According to HSE06, neutral Fe on the Pt site (Fe_Pt) (next to 4 Fe and 8 Pt) in triclinic Fe₄Pt₅Ni₄ (No. 2) (supercell size: 26 atoms) has an average DOS within approximately ±0.4 eV of the Fermi level of 0.308 states/eV per atom, a spin polarization near the Fermi level of -23.85 %, a net magnetic moment of the simulation cell (spin only) of 41.09 μB and a largest local spin magnetic moment μ_spin of 3.577 μB.
At the LDA level, a neutral Pt-on-Cu antisite (site 1 of 3) in Pt6Cu5As (Immm) (36-atom cell) shows an average DOS within approximately ±0.4 eV of the Fermi level of 0.507 states/eV per atom.
At the r²SCAN level, rhombohedral Sc₈Al₃InSe₄ (No. 166) shows an average DOS within approximately ±0.4 eV of the Fermi level of 0.408 states/eV per atom.
At the MS-PBEl level, Ta3MoN4 (P2/m) shows an average DOS within approximately ±0.4 eV of the Fermi level of 0.339 states/eV per atom.
At the MS-PBEl level, tetragonal CrPdAu₂ (No. 123) shows an average DOS within approximately ±0.4 eV of the Fermi level of 0.611 states/eV per atom, a spin polarization near the Fermi level of 78.72 % and a largest local spin magnetic moment μ_spin of 3.685 μB.
At the PBEsol level, InAu2Sb (P4/mmm) shows an average DOS within approximately ±0.4 eV of the Fermi level of 0.399 states/eV per atom.
According to r²SCAN, rhombohedral barium hexafluororhodate(IV) (No. 166) (remark: doubtful: the cell's symmetry or starting geometry may have kept it from a lower structure) has an average DOS within approximately ±0.4 eV of the Fermi level of 0.476 states/eV per atom and a spin polarization near the Fermi level of -89.56 %.
According to SG4, φ-AgIn₂ (No. 140) (remark: doubtful: the k-mesh, or the interpolation on it, may be too coarse) has an average DOS within approximately ±0.4 eV of the Fermi level of 0.355 states/eV per atom.
At the r²SCAN level, tetragonal Hf₂IrAl₈ (No. 123) shows an average DOS within approximately ±0.4 eV of the Fermi level of 0.341 states/eV per atom.
According to optB86b-vdW, a Hf atom occupying an Al lattice site (Hf_Al) in cubic triiron aluminide (No. 225) (1-in-8 replacement) has an average DOS within approximately ±0.4 eV of the Fermi level of 0.992 states/eV per atom, a spin polarization near the Fermi level of -35.79 %, a net magnetic moment of the simulation cell (spin only) of 47.48 μB and a largest local spin magnetic moment μ_spin of 2.419 μB.
According to rMS-RPBEl, monoclinic Ag₂ZnAlTe₄ (No. 5) has an average DOS within approximately ±0.4 eV of the Fermi level of 0.515 states/eV per atom.
According to PBEsol, orthorhombic Cu₂ZnGeS₂Te₂ (No. 42) has an average DOS within approximately ±0.4 eV of the Fermi level of 0.171 states/eV per atom.
According to HSE06, a neutral missing Hf atom (v_Hf) (4-fold site) in orthorhombic Hf₅Sb₃ (No. 69) (supercell size: 32 atoms) has an average DOS within approximately ±0.4 eV of the Fermi level of 0.410 states/eV per atom.
According to PBEsol, a Li atom occupying an Ag lattice site (Li_Ag) in orthorhombic SrPtAgGa₂ (No. 67) (1-in-6 replacement) has an average DOS within approximately ±0.4 eV of the Fermi level of 0.533 states/eV per atom.
According to PBEsol, cubic LaPt₄Ag (No. 216) has an average DOS within approximately ±0.4 eV of the Fermi level of 0.576 states/eV per atom.
According to HSE06, a Zr atom occupying a Sc lattice site (Zr_Sc) in tetragonal LaSc₂Zn (No. 123) (1-in-16 replacement) has an average DOS within approximately ±0.4 eV of the Fermi level of 0.833 states/eV per atom.
According to HISS, tetragonal SrAl₁₂ (No. 139) has an average DOS within approximately ±0.4 eV of the Fermi level of 0.351 states/eV per atom.
According to HSE12s, an As atom occupying a Ge lattice site (As_Ge) (5-fold site) in orthorhombic La₂ScRh₄Ge₃ (No. 21) (1-in-9 replacement) has an average DOS within approximately ±0.4 eV of the Fermi level of 0.444 states/eV per atom.
At the rVV10 level, NbMoS2Se2 (C2/m) shows an average DOS within approximately ±0.4 eV of the Fermi level of 0.582 states/eV per atom.
According to HSE12, a neutral missing Ni atom (v_Ni) in L21 ScNi₂Ga (supercell size: 32 atoms) has an average DOS within approximately ±0.4 eV of the Fermi level of 0.405 states/eV per atom.
According to HSE06, Cd substituting for Al in Nb6WAl (Pm-3) (1 in 4) has an average DOS within approximately ±0.4 eV of the Fermi level of 0.655 states/eV per atom.
At the LDA level, neutral Ga on the Ir site (Ga_Ir) in tetragonal HfIrGa₅ (No. 123) (supercell size: 28 atoms) shows an average DOS within approximately ±0.4 eV of the Fermi level of 0.343 states/eV per atom.
At the PBEsol level, neutral Ti on the Ni site (Ti_Ni) (site 1 of 4) in monoclinic Ti₃MoNi₄Si₄ (No. 6) (supercell size: 24 atoms) shows an average DOS within approximately ±0.4 eV of the Fermi level of 0.661 states/eV per atom.
According to r²SCAN, monoclinic TiCoPt₂Al₂ (No. 6) has an average DOS within approximately ±0.4 eV of the Fermi level of 0.655 states/eV per atom.
According to LDA, tetragonal Ru₂CoAl₃ (No. 129) has an average DOS within approximately ±0.4 eV of the Fermi level of 0.689 states/eV per atom.
According to OFR2, monoclinic Ag₃BiTe₄ (No. 12) has an average DOS within approximately ±0.4 eV of the Fermi level of 0.422 states/eV per atom.
At the r²SCAN level, a neutral missing Bi atom (v_Bi) in monoclinic Y₄BiAsTe₂ (No. 10) (supercell size: 32 atoms) shows an average DOS within approximately ±0.4 eV of the Fermi level of 0.448 states/eV per atom.
According to LDA, a neutral native Nb interstitial (Nbᵢ) in orthorhombic NbWV₂S₈ (No. 25) (supercell size: 24 atoms) has an average DOS within approximately ±0.4 eV of the Fermi level of 0.324 states/eV per atom, a net magnetic moment of the simulation cell (spin only) of 0.000 μB and a largest local spin magnetic moment μ_spin of 0.000 μB.
At the HSE06 level, tetragonal Ca₂ScAg₃ (No. 123) shows an average DOS within approximately ±0.4 eV of the Fermi level of 0.597 states/eV per atom, an isotropic shear modulus μ (Hill approximation) of 16.96 GPa, a Hill-averaged Young's modulus of 45.28 GPa, a stiffness matrix element C11 of 63.88 GPa, a stiffness matrix element C12 of 39.34 GPa and a stiffness matrix element C13 of 33.00 GPa.
At the LDA level, monoclinic SrHg₂InSb (No. 12) shows an average DOS within approximately ±0.4 eV of the Fermi level of 0.300 states/eV per atom.
According to HSE06, a neutral Ti vacancy (site 2 of 3) in Ti3TaWC5 (R3m) (40-atom cell) has an average DOS within approximately ±0.4 eV of the Fermi level of 0.206 states/eV per atom.
At the HSE06 level, Pb substituting for Ge (site 2 of 2) in SrCaRh2Ge2 (P4mm) (25% Pb) shows an average DOS within approximately ±0.4 eV of the Fermi level of 0.443 states/eV per atom.